First-principles data

m-hafnium dioxide, Ca–F complex (Ca$_{\mathrm{Hf}}$–F$_{\mathrm{O}}$), charge 0, spin 1/2, on the O site with 3 Hf at a mean 2.08 Å, about C1 symmetry, nucleus: Hf with 7 O at 2.04 to 2.26 Å, 4.01 Å from the atom with the most spin by DFT-HSE06 (remark: this charge is never the stable one; the isotropic part lacks core polarization) → ¹⁷⁷Hf isotropic hyperfine parameter a$_{iso}$ 8.45 MHz, dipolar ¹⁷⁷Hf hyperfine coupling constant T (A∥ = a$_{iso}$ + 2T) 3.38 MHz